Computed values

We ran ωB97M-V/SMD//B3LYP-D4 on the first intermediate in the aqueous cleavage of the Si-O bond of Si(OH)3-OAl(OH)3⁻ (a cluster model of a silicate of Al) by water (helped by H3PO4) (3 further explicit waters, etchant at 1 mol/L, associative path; at this point: adduct) and found that its Wiberg bond order between the central Si and the leaving O is 0.59, its IAO charge on the central Si atom is 1.89 e and its charge of the departing O atom in the intrinsic atomic orbital basis is -0.90 e.
We ran HSE06 on a Si vacancy with added 2 H near the interface of HfO2/SiO2 on Si0.75Ge0.25(001) strained to Si (depth 3.1 Å in Si0.75Ge0.25 from interface 1, upper Si0.75Ge0.25(001)/SiO2 interface) (remark: one site in one model; this method missed its lab check) and found that its trap energy E_T − E_V for the 0/-1 transition, with respect to the Si0.75Ge0.25 valence band is 0.72 eV.
We ran PBEsol on C14 MoBe2 [P63/mmc, hexagonal] (r2SCAN lattice parameters and atomic positions) and found that its ρ₀λ product along a (constant mean free path approximation) is 17.9 ×10⁻¹⁶ Ω m², its product of bulk resistivity and electron mean free path for current along c, with constant mean free path is 11.0 ×10⁻¹⁶ Ω m² and its ρ·λ (constant-MFP model, with ρ taken as 3/Tr σ) is 14.8 ×10⁻¹⁶ Ω m².
When a Fe-for-Sn substitution in tetragonal rutile SnO2 (charge -1, spin 5/2, about D2h symmetry, nucleus: Sn with 6 O at 2.04 to 2.09 Å, 3.16 Å from the atom with the most spin, mean of 2 alike) is calculated with DD-PBE0 on HSE06 geometries (remark: the isotropic part lacks core polarization), the isotropic component of the tin-119 hyperfine tensor is -11.2 MHz and the A_dip(¹¹⁹Sn) (A∥ = A_iso + 2A_dip) is -1.02 MHz.
When CaNi2As2 [I4/mmm] (r2SCAN structure) is calculated with LAK + Boltzmann transport with a constant relaxation time (remark: the same calculation in r2SCAN missed its lab check on Hall coefficients for a constant mean free path), the normal Hall coefficient at 295 K (low field along a, negative for n-type conduction) is 1.12 ×10⁻¹⁰ m³/C, the ordinary Hall resistivity per unit field ρ_H/B at 295 K for weak B along c (negative for electron-like conduction) is -0.471 ×10⁻¹⁰ m³/C and the direction-averaged ordinary low-field Hall coefficient R_H at 295 K (negative for electrons) is 0.592 ×10⁻¹⁰ m³/C.
When the gas-phase reaction VO(OH)3 → VO(OH)2 + OH is calculated with a collision-limit estimate on ωB97M(2)//PBE0-D3(BJ) (remark: not checked against measurements), the log10 of the upper limit to the high-pressure-limit rate constant (s⁻¹) at 200 °C is -26.7, the log10 of the upper limit to the high-pressure-limit rate constant (s⁻¹) at 300 °C is -18.8 and the log10 of the upper limit to the high-pressure-limit rate constant (s⁻¹) at 400 °C is -13.3.
When the gas-phase dissociation GeHMe⁺ → GeH + CH3⁺ is calculated with ωB97M-V//ωB97X-D3(BJ) (remark: not checked against measurements), the D(0 K) is 4.08 eV.
We ran transition-state theory on r2SCAN+rVV10 on the reaction imidazole → N2C3H3* + H* (by N-H scission, opening one of the surface's Si-O bonds) on amorphous SiO2 surface bearing 4.1 OH groups per nm² (1.45 nm² slab cell, gas phase at 10 Pa) (remark: this method missed its lab check on sticking probabilities; one patch of a glass that a learned potential made; the slab has a lower form; with estimated vibrations) and found that its log10 of the pre-exponential factor for the reaction from the adsorbed state in s⁻¹ at 250 °C is 11.4 and its log10 of the forward rate constant from the adsorbed state (s⁻¹) at 250 °C is -10.0.
We ran LDA on r2SCAN+rVV10 geometries on a free-standing (110) film of 5 cation layers cut from polar orthorhombic (Pmn21) HfO2 (indexed on a 3.4 × 5.1 × 3.8 Å cell, with 4 H2O taken up on each face per 47 Å² cell) (remark: not checked against measurements; sensitive to the arrangement of H) and found that its absolute value of the vacuum-level discontinuity across the film is 0.01 eV.
We ran ωB97M-V/SMD//B3LYP-D4 on the aqueous cleavage of the Si-O bond of Si(OSiH3)(OH)2-OSiH3 (a cluster model of SiO2) by acetic acid (3 further explicit waters, etchant at 1 mol/L, associative path) (remark: this method missed its lab check) and found that its product complex (PC) electronic energy relative to infinitely separated reactants is -15.8 kJ/mol.
When cyclo[C(CHCH)CHCHCHCHCH](ads) + O(ads) → cyclo[C(CHCH)CCHCHCHCH](ads) + OH(ads) on Mo(321) is calculated with harmonic transition-state theory on optB88-vdW//rev-vdW-DF2 (remark: the same calculation in rev-vdW-DF2 missed its lab check on barriers; the barrier may be too low, as DFT didn't follow the whole path), the log10 of the reverse reaction rate per site in s⁻¹ at unit coverages and 300 °C is 6.7.
When an H atom (neighbours Ga at 1.58 Å (which has 3 O); nearest O at 2.78 and 2.79 Å) at an O vacancy holding one H (charge +1; as H on metal; the missing O was bonded to 2 In and 1 Ga; nearest metals Ga at 1.9 Å, In at 2.1 Å, In at 2.5 Å, Ga at 3.5 Å and In at 3.5 Å) in a-InGaZnO4 obtained at a quenching rate of 270 K ps⁻¹ is calculated with r2SCAN (remark: such values missed their lab check, which had only other elements; a learned potential made the glass), the ²H NMR quadrupolar coupling parameter C_Q is 0.071 MHz and the quadrupolar asymmetry parameter η_Q is 0.08.
We ran ωB97M-V//ωB97X-D3(BJ) on gas-phase formation of OH⁻ from Co(OH)⁻ by loss of atomic Co (remark: not checked against measurements) and found that its D(0 K) is 3.14 eV.
When a Rh-for-Zr substitution in ZrO2 [Pca21, orthorhombic] is calculated with HSE06, the ZPL energy for hole capture by the -2 charge state is 3.57 eV, the reorganization energy for hole capture by the q = -2 defect is 1.47 eV, the average phonon energy ⟨ħω⟩ for hole trapping at a defect of charge -2 is 51 meV, the lower limit on the Huang–Rhys factor for hole capture by a center of charge -2 is 28.7, the classical nonradiative hole-trapping barrier (defect charge -2 before capture) is 0.75 eV and the PL peak position for radiative hole capture by the -2 charge state is 2.10 eV.
We ran transition-state theory on rev-vdW-DF2//r2SCAN+rVV10 on the etch step (*Si)2(*SiH)SiF + H2O(g) → (*Si)(*SiH)SiF(OH) + *SiH (H2O breaking the Si-Si back bond) on dimer-reconstructed Si(100)-(2×1) surface with each dimer atom capped by one H (in-plane supercell area: 1.18 nm2) (remark: r2SCAN+rVV10 missed its lab check on barriers) and found that its log10 of the rate per vacant site in s⁻¹ for barrier crossing from the gas phase, 1 Torr and 25 °C is -14.8, its log10 of the rate per vacant site in s⁻¹ for barrier crossing from the gas phase, 1 Torr and 250 °C is -7.5, its log10 of the rate per vacant site in s⁻¹ for barrier crossing from the gas phase, 1 Torr and 600 °C is -3.5, its log10(k/s⁻¹) from the adsorbed state at 25 °C is -9.6, its log10(k/s⁻¹) from the adsorbed state at 250 °C is -0.6 and its log10(k/s⁻¹) from the adsorbed state at 600 °C is 4.1.
When isolated phosphorus adatom on an unsupported 2H-MoTe2 monolayer is calculated with HSE06 (remark: such values missed their lab check), the (-/0) charge transition level above the VBM is 1.34 eV, the (-/0) charge transition level below the CBM is 0.23 eV and the vacuum-referenced (0/-1) charge transition level is -3.88 eV.
We ran ωB97M-V/C-PCM//B3LYP-D4 on the reaction of Si(OH)2(OSiH3)(CH2CH2CH2NH2) with H2O in water to give Si(OH)3(CH2CH2CH2NH2) and SiH3(OH) (1 M undissociated species in pure water, implicit solvent only) (remark: checked against only a few measurements) and found that its Gibbs free energy change for the reaction at 25 °C is 8.6 kJ/mol.
We ran ωB97X-D3(BJ) on the gas-phase protolysis SiHCl3 + CH3OH → SiCl3OCH3 + H2 and found that its Si–H bond distance (reacting bond, first reactant) is 1.47 Å, its Mayer bond order of the reacting Si-H bond in the first reactant is 0.94, its q_Hirshfeld(Si) in the first reactant is 0.35 e, its second reactant's reacting H–O bond length is 0.96 Å and its MBO of the reacting H–O bond in reactant 2 is 0.98.
When the intermediate in the aqueous oxidation of the Ge-Si bond of GeH2(SiH3)-SiH3 (a cluster model of SiGe) by HO2⁻ (3 further explicit waters, etchant at 1 mol/L, multistep oxidation; at this point: with the bond whole) is calculated with ωB97M-V/SMD//B3LYP-D4, the Wiberg bond order between the central Ge and the leaving Si is 0.68, the IAO charge on the central Ge atom is -0.14 e and the charge of the departing Si atom in the intrinsic atomic orbital basis is 0.73 e.
We ran LC-ωPBE-D3(BJ)/SMD//B3LYP-D4 on the aqueous cleavage of the Sn-O bond of Sn(CH3)(OH)2-OSn(OH)2CH3 (a cluster model of a tin-oxo resist) by HF2⁻ with NH4⁺ (3 further explicit waters, etchant at 1 mol/L, its parts already together, a path on which the metal first binds the new group) (remark: this method missed its lab check; includes the metal's uptake of water; the metal may hold too few waters; forms with a further bridge, which can be much lower, were left out) and found that its Gibbs free energy at 25 °C of the 3rd intermediate (bond uncleaved, newly coordinated non-aqua ligand on the metal) minus that of the isolated reactants is -40.3 kJ/mol, its G_rel of the 4th TS (Sn–O bond-breaking step, 25 °C, separated reactants as reference) is -23.0 kJ/mol and its Gibbs energy ΔG of the post-reactive complex relative to the reactants at infinite separation (25 °C) is -35.5 kJ/mol.
When the band of the B-F stretch of F bonded to B and Ru (one mode per cell) at the reacting site before the step F* + BF2* → BF3 (earlier: BF3 dissociates at its bond to F) on bare Ru(0001) (1.0 nm² cell) is calculated with PBEsol, the mean bond length ⟨r⟩ of the stretching bonds is 1.389 Å.
When HfO2 in the tetragonal P42/nmc phase with 3.12% yttrium and 3.12% niobium substitution on the cation sublattice (σ = 0, single SQS configuration, Hf30YNbO64) is calculated with r2SCAN+rVV10, the calculated density is 10.284 g/cm³ and the effective phonon frequency of the polar modes is 154 cm-1.
We ran DD-PBE0 on a substitutional nitrogen impurity (N_O) in amorphous In-Ga-Zn-O of composition In:Ga:Zn = 2:1:3 (at an O site with original Zn–O bonds of 1.94 and 1.97 Å and In–O bonds of 2.12 and 2.27 Å, E_F at the CBM, referenced to ½N2 and ½O2) (remark: a learned potential made the glass; not checked against measurements, and a related check on crystals missed; one site in one model) and found that its energy required to form the defect in charge state +1 is 6.00 eV and its energy required to form the defect in charge state -1 is 3.74 eV.
When AlHCl2* → AlHCl* + Cl* on W(110) is calculated with harmonic transition-state theory on optB88-vdW//rev-vdW-DF2 (remark: the same calculation in rev-vdW-DF2 missed its lab check on barriers), the log10 of the forward rate coefficient in s⁻¹ at 200 °C is 12.3, the log10 of the forward rate coefficient in s⁻¹ at 300 °C is 12.4, the log10 of the forward rate coefficient in s⁻¹ at 400 °C is 12.4, the log10 of the reverse reaction rate per site in s⁻¹ at unit coverages and 300 °C is 9.6 and the log₁₀ of the surface reaction probability per collision from the gas phase at 300 °C is 0.0.